Simulation summary

formula, space group, system, method, remark, result
an O vacancy near the interface of amorphous Al2O3 on amorphous SiO2, -, "4.7 Å into the amorphous SiO2 from interface 1, at a site bonded to 2 Si", HSE06, one site in one model; shallow levels aren't counted, stable charge with the Fermi level at the VBM of amorphous Al2O3 2 e; stable charge with the Fermi level at the CBM of amorphous Al2O3 0.00 e
"4H-SiC(0001), with one H on each top Si atom", -, "reaction Si-H* + Ru(EtCp)2 → Si-Ru(EtCp)* + EtCpH (Ru(EtCp)2 = bis(ethylcyclopentadienyl)ruthenium), 0.98 nm² cell, gas at 10 Pa", transition-state theory on r2SCAN+rVV10, this method missed its lab check on sticking probabilities; a lower path may exist; on the hexagonally stacked one of this polytype's two terraces; the saddle covers only part of the step; the saddle may be that of another motion, log10 of the reverse rate constant in s⁻¹ (250 °C) 12.6; log10 of the reaction probability per collision (250 °C) -31.9
non-crystalline In–Ga–Zn oxide with [In]:[Ga]:[Zn] = 1:1:4, -, "Zn atom (bonded to 4 O; 3.12 Å from the defect) at an O vacancy (charge +2; the missing O was bonded to 1 In and 3 Zn; nearest metals In at 2.0 Å, Zn at 2.4 Å, Zn at 2.4 Å, Zn at 2.5 Å and Zn at 3.1 Å)", r2SCAN, "not checked against measurements; a learned potential made the glass; without the cell's charged background, about 0.2 eV higher per unit of positive charge; with the core hole its sign may differ", initial-state Zn 1s binding-energy shift (relative to its element's mean in the defect-free film) 0.39 eV; initial-state Zn 1s binding-energy shift (relative to the same atom without the defect) 0.13 eV
the gas-phase dissociation Mo(MeCp)(CO)2(NO) → Mo(MeCp)(CO)(NO) + CO, -, -, PBE0-D3(BJ)//ωB97X-D3(BJ), not checked against measurements, bond dissociation energy at 0 K 2.33 eV
amorphous indium-zinc oxide (1:5 In:Zn), -, "O atom (bonded to 2 In and 2 Zn; 3.19 Å from the defect) at an O vacancy holding two H (charge 0; as two H on metals; the missing O was bonded to 3 In; nearest metals In at 2.0 Å, In at 2.3 Å, In at 2.8 Å, Zn at 3.5 Å and Zn at 3.6 Å)", r2SCAN, such values missed their lab check; a learned potential made the glass, quadrupole coupling C_Q of ¹⁷O 1.74 MHz; field-gradient asymmetry η 0.77
the reaction cyclo[C(CH)CCHCHCH]* → cyclo[C(CH)CCCHCH]* + H* on Si-terminated PtSi(011) (axes b < a < c), -, -, rev-vdW-DF2, -, C-H distance in the transition state (breaking bond) 1.67 Å; magnitude of the transition state's imaginary frequency (rigid slab) 1094 cm-1; net Bader charge on the adsorbate in the transition state -1.47 e; zero-point correction to the forward barrier -0.22 eV
pristine RuAl(110), -, "Cl atom (in Cl3W; bonded to W, and to Ru of the surface) of reacted WCl5 (split into Cl3W (on Al and Ru) and 2 × Cl (on Al and Ru)), coverage 1.00 per nm²", PBEsol ΔSCF on r2SCAN+rVV10 geometries, "its lab check passed, but had no case like this; other products may be lower", "core-level Cl 2p3/2 binding energy (from the Fermi level, calibrated to one measured line) 198.77 eV"
Pb-for-B substitution in a suspended h-BN monolayer, -, -, r2SCAN+rVV10, such values missed their lab check, transition level above valence band (+1/0) -0.32 eV; transition level relative to the vacuum level (+1/0) -6.36 eV; transition level above valence band (0/-1) 1.69 eV; transition level relative to the vacuum level (0/-1) -4.35 eV
alpha-germanium(II) selenide, -, Ta atom occupying a Ge lattice site, DD-RSH-CAM, -, "distance from the Ta atom to its nearest neighbour, Se (charge 0) 2.60 Å; displacement of the Ta atom from the lattice site (charge 0) 0.84 Å; distance from the Ta atom to its nearest neighbour, Se (charge -1) 2.56 Å; displacement of the Ta atom from the lattice site (charge -1) 0.85 Å; distance from the Ta atom to its nearest neighbour, Se (charge -2) 2.56 Å; displacement of the Ta atom from the lattice site (charge -2) 0.91 Å"
an isolated pair of neutral He and Mo atoms, -, "lowest electronic state found, relative to the separate atoms", scalar-relativistic CCSD(T), not checked against measurements, interaction energy (0.7 Å apart) 73.20 eV; interaction energy (0.8 Å apart) 46.23 eV; interaction energy (0.9 Å apart) 30.15 eV; interaction energy (1 Å apart) 19.84 eV; interaction energy (1.1 Å apart) 12.96 eV; interaction energy (1.2 Å apart) 8.530 eV
dissociation of V(NH2)2⁺ into V(NH2) and NH2⁺ in the gas phase, -, -, ωB97M-V//ωB97X-D3(BJ), not checked against measurements, dissociation energy at 0 K 7.87 eV
gaseous Zr(NEtMe), -, name: (ethylmethylamido)zirconium, B2GP-PLYP-D3(BJ)//ωB97X-D3(BJ), not checked against measurements; a ground state's spin is unsure, vertical ionization energy 5.65 eV; adiabatic ionization energy (the cation is rearranged) 5.55 eV
amorphous In-Ga-Zn oxide (In:Ga:Zn = 2:1:1), -, "Zn atom (bonded to 4 O; 3.27 Å from the defect) at an O vacancy holding one H (charge -1; as H on metal; the missing O was bonded to 1 In and 2 Ga; nearest metals Ga at 1.9 Å, In at 2.0 Å, Ga at 2.7 Å, Zn at 3.1 Å and Zn at 3.3 Å)", r2SCAN, "not checked against measurements; a learned potential made the glass; it may ionize in a larger cell; metals trap two of the electrons, and in HSE06 such forms are almost never as stable as charge +1; without the cell's charged background, about 0.2 eV higher per unit of positive charge; with the core hole its sign may differ", initial-state Zn 1s binding-energy shift (relative to its element's mean in the defect-free film) 0.13 eV; initial-state Zn 1s binding-energy shift (relative to the same atom without the defect) 0.05 eV
"clean Ru(0001) vs. methylated amorphous SiO2 as a proxy for SiOCH, with Si-CH3 and OH densities of 2.8 and 1.4 nm⁻²", -, "initial uptake of tricarbonyl(trimethylenemethane)ruthenium after the inhibitor butanal (100 Pa; a full layer wherever it stays), precursor at 10 Pa", transition-state theory on r2SCAN+rVV10 (no better than guessing on published processes), "this method missed its lab check on sticking probabilities; first steps on ideal surfaces, not a film's selectivity; one patch of a glass that a learned potential made; the slab may have a lower form; this approach missed its lab check on selectivity; uptake on Ru(0001) may be too high; uptake on SiOCH may be too low", log10 of the uptake rate on Ru(0001) over that on SiOCH (150 °C) 0.0
gaseous TiCp(OH)⁺, -, "doublet, cation of: (cyclopentadienyl)(hydroxo)titanium", ωB97X-D3(BJ), -, shortest Ti-C distance (center to ligand) 2.266 Å; longest Ti-C distance (center to ligand) 2.340 Å; Ti-O distance 1.763 Å; Cp-Ti-O angle 173 degrees
"fluorinated ZnO(10-10) (wurtzite, rearranged, with F) + 0.7 adsorbed HF per nm²", -, 1.34 nm² cell, r2SCAN+rVV10, "a rebuilt layer, which a real surface needn't reach", mean Bader charge before the modification (lifted surface O bonded to 1 H of the added atoms) -1.28 e; mean Bader charge after the modification (lifted surface O bonded to 1 H of the added atoms) -1.21 e; mean length of the intact back bonds to Zn before the modification (lifted surface O bonded to 1 H of the added atoms) 2.008 Å; mean length of the intact back bonds to Zn after the modification (lifted surface O bonded to 1 H of the added atoms) 1.947 Å
gaseous AlMe(dmae)⁺, -, "singlet, cation of: (2-dimethylaminoethoxo)(methyl)aluminium", ωB97X-D3(BJ), -, Al-C distance (center to ligand) 1.908 Å; Al-O distance 1.688 Å; Al-N distance 1.954 Å; C-Al-N angle 125 degrees; C-Al-O angle 142 degrees; N-Al-O angle 94 degrees
unsupported (010) nanosheet comprising 4 cationic layers of orthorhombic Pca21-Hf0.5Zr0.5O2, -, "polar axis c, Hf and Zr in alternate planes, in-plane lattice relaxed, with areas as cut, bare", r2SCAN+rVV10, not checked against measurements, "mean cation Bader charge in cation layer 1 (counted from the surface, mean of both faces) 2.58 e; mean cation Bader charge in cation layer 2 (counted from the surface, mean of both faces) 2.66 e"
bare Si(100) in the p(2×2) buckled-dimer reconstruction, -, "Mo atom (in Cl2MoO; bonded to O and 2 Cl, and to Si of the surface) of reacted MoOCl4 (split into Cl2MoO (on Si) and 2 × Cl (on Si)), coverage 0.85 per nm²", r2SCAN ΔSCF on r2SCAN+rVV10 geometries, "its lab check passed, but had no case like this; its calibration, in a metal, may not carry over; other products may be lower; less sure, as electrons probably drifted into a level that the hole pulls down; less sure for a transition metal in a compound", "core-level Mo 3d5/2 binding energy (from the vacuum level of the adsorbate-free surface, calibrated to one measured line) 234.28 eV"
non-crystalline In–Ga–Zn oxide with [In]:[Ga]:[Zn] = 10:1:1, -, "O atom (bonded to 3 In; 2.78 Å from the defect) at an O vacancy holding one H (charge +1; as H on metal; the missing O was bonded to 3 In; nearest metals In at 2.1 Å, In at 2.2 Å, In at 2.3 Å, In at 3.5 Å and In at 3.8 Å)", HSE06 on r2SCAN geometries, such values missed their lab check; a learned potential made the glass, quadrupole coupling C_Q of ¹⁷O 5.55 MHz
CNH2 on a ScSi(010) surface terminated by both Sc and Si atoms (indexed with c < a < b), -, -, r2SCAN+rVV10//rev-vdW-DF2, the same calculation in rev-vdW-DF2 missed its lab check; the program warned about an electronic state, "formation energy (against CH4(g), NH3(g) and H2(g)) 1.96 eV"
zinc-blende aluminium arsenide, F-43m, "Sn atom occupying an Al lattice site, charge +1, no free-carrier scattering, 1e20 defects/cm³, 300 K, relaxation-time approximation", HSE06 (partly with r2SCAN force constants) + T-matrix and Boltzmann transport, the same calculation in r2SCAN missed its lab check on dopants that give free carriers; the defect's scattering is probably a little low, phonon frequency (below which 50% of the heat is carried) 2.1 THz; phonon mean free path (below which 50% of the heat is carried) 140 nm
AgLi, I4_1/amd, r2SCAN structure, LAK, the lattice has imaginary phonons at 295 K in one or more functionals, "product ρλ of resistivity and mean free path (constant mean free path, along a) 10.4 ×10⁻¹⁶ Ω m²; product ρλ of resistivity and mean free path (constant mean free path, along c) 10.6 ×10⁻¹⁶ Ω m²; product ρλ of resistivity and mean free path (constant mean free path, from the conductivity's mean over directions) 10.5 ×10⁻¹⁶ Ω m²"
hydrogen-passivated germanium (110) surface, -, "reaction SiH4(g) + H* → SiH3* + H2(g) (exchange with a surface group; the molecule's Si atom gives one of its own H atoms to the leaving group, and takes the surface's) at a surface Ge atom, 1.36 nm² cell", r2SCAN+rVV10, -, lower bound on the transition state's imaginary frequency 1036 cm-1
gas-phase ion-pair formation e⁻ + BH2(SMe) → BH2⁺ + SMe⁻ + e⁻, -, -, r2SCAN-D4//ωB97X-D3(BJ), not checked against measurements, thermochemical threshold energy at 0 K 11.47 eV
non-crystalline In–Ga–Zn oxide with [In]:[Ga]:[Zn] = 3:1:1, -, "H atom (of a hydroxyl; nearest O at 0.973 and 2.11 Å; its O has Zn at 2.01 Å (which has 4 O), In at 2.13 Å (6 O), In at 2.63 Å (5 O)) at interstitial H (charge -1; as a hydroxyl; nearest metals In at 2.5 Å, Zn at 2.7 Å, In at 2.7 Å, In at 2.8 Å and In at 3.1 Å)", r2SCAN, "such values missed their lab check, which had only other elements; a learned potential made the glass; it may ionize in a larger cell; metals trap two of the electrons, and in HSE06 such forms are almost never as stable as charge +1; includes a lasting rearrangement of the glass", quadrupole coupling C_Q of ²H 0.276 MHz; field-gradient asymmetry η 0.09
gas-phase dissociative electron attachment e⁻ + CF3C≡CF → C3F3⁻ + F, -, parent molecule: tetrafluoropropyne, B2GP-PLYP-D3(BJ)//ωB97X-D3(BJ), not checked against measurements, thermochemical threshold energy at 0 K 2.87 eV
Ta(CH3CH(CH2)CH3)F4 on Al-terminated Al3Ta(110), -, -, rev-vdW-DF2, -, net Bader charge on the adsorbate -2.18 e; work function change on adsorption (one adsorbate per 1.4 nm²) -0.09 eV; highest harmonic wavenumber of the adsorbate 3021 cm-1
"hydroxylated monoclinic HfO2(-111), with 2.3 terminal OH and 2.3 bridging OH per nm²", -, "band of the bend of OH bonded to two Hf (the 3rd highest in wavenumber of 4 such; one mode per cell) at the reacting site before the step (O)2HfCl2* + H2O → (O)2HfCl(OH)* + HCl (earlier: HfCl4 binds at O-H and loses Cl as HCl, then the grafted group loses Cl as HCl to another O-H), 1.3 nm² cell", rev-vdW-DF2, not checked against measurements, "infrared intensity (per cell, field normal to the surface) 18 km/mol"
non-crystalline In2O3, -, "O atom (neighbours In at 2.09 Å (which has 5 O), In at 2.12 Å (6 O), In at 2.17 Å (6 O), In at 2.30 Å (5 O); 2.61 Å from the defect) at interstitial H (charge -1; as H on metal; nearest metals In at 1.9 Å, In at 2.0 Å, In at 2.9 Å, In at 3.1 Å and In at 3.1 Å)", HSE06 on r2SCAN geometries, such values missed their lab check; a learned potential made the glass; usually not the lowest form at this charge, quadrupole coupling C_Q of ¹⁷O -3.66 MHz; field-gradient asymmetry η 0.74
"WCl6 on unpassivated, bare Rh(111)", -, "coverage 1.01 per nm², reacted: split into WCl5 (on Rh) and Cl (on Rh), 1 W-Cl bond opened", rev-vdW-DF2, the same calculation in r2SCAN+rVV10 missed its lab check; other products may be lower, reactive adsorption energy from the gas (negative if exothermic) -4.75 eV
non-crystalline In–Ga–Zn oxide with [In]:[Ga]:[Zn] = 4:2:3, -, "In atom (bonded to 6 O; to 5 O without the defect; 2.05 Å from the defect) at an O vacancy (charge +2; the missing O was bonded to 3 In and 1 Ga; nearest metals In at 2.0 Å, In at 2.4 Å, In at 2.7 Å, Ga at 2.9 Å and In at 3.2 Å)", r2SCAN, "such values missed their lab check, which had only other elements; a learned potential made the glass; the sign means little, as η is near 1", quadrupole coupling C_Q of ¹¹⁵In -171 MHz; field-gradient asymmetry η 0.97